Compound; Symmetry; Case; Theory; Result; observed
FeNiSi4; P4/mmm; -; DFT-PBE; "lattice constant a 3.812 Å; lattice constant c 5.385 Å"; -
ScInB2O6; R-3; -2.4% [1-100] uniaxial strain; DFT-PBEsol; "lattice constant a 4.735 Å; lattice constant c 15.46 Å; density 4.531 g/cm³; mean distance to the nearest neighbour 1.530 Å; shortest distance from In to its first shell of neighbours 2.160 Å; longest distance from In to its first shell of neighbours 2.185 Å"; -
CdFe2O4; I4_1/amd; ε_biax = -2% in the (001) plane; DFT-PBEsol; "lattice constant a 5.905 Å; lattice constant c 9.171 Å; density 5.984 g/cm³; mean distance to the nearest neighbour 1.999 Å; shortest distance from Fe to its first shell of neighbours 1.974 Å; longest distance from Fe to its first shell of neighbours 2.085 Å"; unstrained CdFe2O4 (spinel, Fd-3m): density 5.76 g/cm³ (X-ray density)
Ni3PSn2Cl; R3m; +1% [11-20] uniaxial strain; DFT-PBE; "lattice constant a 5.506 Å; lattice constant c 13.54 Å; density 6.682 g/cm³; mean distance to the nearest neighbour 2.333 Å; shortest distance from Sn to its first shell of neighbours 2.649 Å; longest distance from Sn to its first shell of neighbours 3.293 Å"; -
CuVOTe; P4/nmm; ε_biax = +0.5% in the (001) plane; DFT-PBEsol; "lattice constant a 3.607 Å; lattice constant c 9.384 Å; density 7.021 g/cm³; mean distance to the nearest neighbour 2.312 Å; shortest distance from Te to its first shell of neighbours 2.653 Å; longest distance from Te to its first shell of neighbours 2.653 Å"; -
gray antimony (Sb); -; +1% [11-20] uniaxial strain; DFT-PBEsol; "lattice constant a 4.310 Å; lattice constant c 10.98 Å; density 6.822 g/cm³; mean distance to the nearest neighbour 2.914 Å; shortest distance from Sb to its first shell of neighbours 2.914 Å; longest distance from Sb to its first shell of neighbours 3.292 Å"; "unstrained Sb (rhombohedral, R-3m): a = 4.307, c = 11.273 Å (hexagonal axes); unstrained Sb (trigonal, R-3m): density 6.691 g/cm³ (single crystal, 298 K)"
ScVPSb; P63mc; at 20 GPa; DFT-PBE; "lattice constant a 3.449 Å; lattice constant c 12.57 Å; density 6.377 g/cm³; mean distance to the nearest neighbour 2.415 Å; shortest distance from P to its first shell of neighbours 2.286 Å; longest distance from P to its first shell of neighbours 2.444 Å"; -
ordered MgS0.25Se0.25Te0.5; Pmm2; -; DFT-PBEsol; "lattice constant a 4.335 Å; lattice constant b 8.685 Å; lattice constant c 6.058 Å; density 3.374 g/cm³; mean distance to the nearest neighbour 2.580 Å"; -